According to HISS, near-interfacial oxygen vacancy in the Al2O3/GaN(0001) system (GaN(000-1)/a-Al2O3, N face, interface 2, 1.1 Å into a-Al2O3, site coordinated by 3 Al, Fermi energy at the GaN valence-band edge, vs. O2 molecules) (remark: one site in one model; a nearby site is lower; a lower state of another sort isn't counted; a lower structure may be missing; not checked against measurements) has a ΔEf, charge state +2 of 2.88 eV.
According to HISS, (N2)_i in amorphous In–Ga–Zn–O (In:Ga:Zn = 1:3:2) (void-adjacent site where it sits as molecular N2 in charge state 0, neither N bonded to a metal, EF at the CBM, relative to N2 gas) (remark: a learned potential made the glass; not checked against measurements; without dispersion; one site in one model) has a ΔEf (charge 0) of 0.79 eV.
At the DD-PBE0 level, interstitial oxygen in amorphous indium zinc oxide (In:Zn = 1:2) (at a site where it rests at charge 0 as a peroxide ion, with O bonded to Zn at 1.97 Å, In at 2.09 Å, and O bonded to Zn at 2.06 Å, Zn at 2.12 Å, Zn at 2.18 Å, Fermi level at the conduction band minimum, against ½O2) (remark: a learned potential made the glass; not checked against measurements, and a related check on crystals missed; one site in one model) shows a ΔEf (charge 0) of 0.74 eV and a ΔEf (charge -2) of -0.71 eV.
According to optB88-vdW//rev-vdW-DF2, Ti(CH3NCH2)(N(CH3)2) on the N/Ti-terminated TiN(100) surface (remark: the same calculation in rev-vdW-DF2 missed its lab check) has a formation energy taking Ti(s), CH4(g), NH3(g) and H2(g) as the reference states of 1.82 eV.
At the RPBE//rev-vdW-DF2 level, Mo(110) with adsorbed SiBr(CH3)2 (remark: the same calculation in rev-vdW-DF2 missed its lab check; some starts fell apart, so it may be short-lived) shows a formation energy relative to CH4(g), SiH4(g), HBr(g) and H2(g) of 1.23 eV.
At the HISS level, amorphous indium gallium oxide (1:1 In:Ga) with one O replaced by N (on a threefold O site with Ga (1.90, 1.92 Å) and In (2.24 Å) neighbors in the defect-free host, Fermi energy at the conduction band edge, with respect to ½N2 and ½O2) (remark: a learned potential made the glass; not checked against measurements, and a related check on crystals missed; one site in one model; may include the glass's own relaxation) shows a ΔEf (charge -1) of 3.25 eV.
According to r2SCAN+rVV10//rev-vdW-DF2, NH2NH on O-precovered Ru(0001) (9.8 O/nm²) (cell cross-section 1.02 nm^2) (remark: the same calculation in rev-vdW-DF2 missed its lab check on clean surfaces) has a formation energy (reference species: NH3(g), H2(g)) of 0.07 eV and an adsorption energy relative to that on the clean surface (positive = destabilized) of 0.01 eV.
At the RPBE//rev-vdW-DF2 level, adsorbed B atom on Si-terminated t-MoSi2(112) (remark: the same calculation in rev-vdW-DF2 missed its lab check; the surface itself rearranges; an adsorbed atom has sunk below the surface) shows a formation energy (reference species: BH3(g), H2(g)) of -0.34 eV.
At the HISS level, V_Si near the interface of Si0.75Ge0.25 grown pseudomorphically on Si(001) (2.1 Å into the Si0.75Ge0.25 from interface 1, at a site bonded to 4 Si, Fermi level at the VBM of Si0.75Ge0.25, against Si) (remark: one site in one model; a nearby site is lower; a lower state of another sort isn't counted; not checked against measurements) shows a ΔEf, charge state +2 of 4.69 eV, a ΔEf, charge state +1 of 4.54 eV and a ΔEf, charge state 0 of 4.58 eV.
At the RPBE//rev-vdW-DF2 level, adsorbed CH2CC on the Si termination of C49-TiSi2(021) (indexed with a < c < b) (remark: the same calculation in rev-vdW-DF2 missed its lab check) shows a formation energy (reference species: CH4(g), H2(g)) of 4.68 eV.
According to HSE06, amorphous InGaZnO4 containing one interstitial N2 molecule (at a site beside a void where it rests at charge 0 as an N2 molecule, with N bonded to Zn at 2.20 Å, and N bonded to In at 2.60 Å, Fermi level at the conduction band minimum, against N2 gas) (remark: a learned potential made the glass; not checked against measurements; without dispersion; one site in one model) has a ΔEf (charge 0) of 1.85 eV.
According to r²SCAN, O interstitial in 2:3:1 (In:Ga:Zn) amorphous In-Ga-Zn oxide (at a site where it rests at charge 0 as a peroxide ion, with O bonded to Ga at 1.93 Å, In at 2.18 Å, In at 2.41 Å, and O bonded to Ga at 2.04 Å, Ga at 2.25 Å, Fermi level at the conduction band minimum, against ½O2) (remark: a learned potential made the glass; not checked against measurements, and a related check on crystals missed; a single hole may be bound too weakly; one site in one model) has a ΔEf (charge -1) of -0.12 eV.
According to HSE06, F interstitial in 10:1:1 (In:Ga:Zn) amorphous In-Ga-Zn oxide (site of a twofold-coordinated fluoride anion at charge -1, F–In distances of 2.03 and 2.08 Å, Fermi energy at the conduction band edge, with respect to ½F2) (remark: a learned potential made the glass; not checked against measurements; one site in one model) has a ΔEf (charge -1) of -2.74 eV.
At the RPBE//rev-vdW-DF2 level, CH3CHCH adsorbed on the Al-terminated θ-CuAl2(001) surface (remark: the same calculation in rev-vdW-DF2 missed its lab check) shows a formation energy (reference species: CH4(g), H2(g)) of 2.76 eV.
According to DD-PBE0, amorphous indium zinc oxide (1:5 In:Zn) with one O replaced by F (oxygen position formerly bound to four zinc atoms at 1.96, 1.99, 2.01 and 2.09 Å, Fermi level at the bottom of the conduction band, relative to half a molecule each of F2 and O2) (remark: a learned potential made the glass; not checked against measurements; one site in one model) has a ΔEf (charge +1) of -0.75 eV.
At the RPBE//rev-vdW-DF2 level, SiH3SiH2 adsorbed on Si-terminated TaSi2(10-12) (remark: the same calculation in rev-vdW-DF2 missed its lab check) shows a formation energy (reference species: SiH4(g), H2(g)) of -0.46 eV.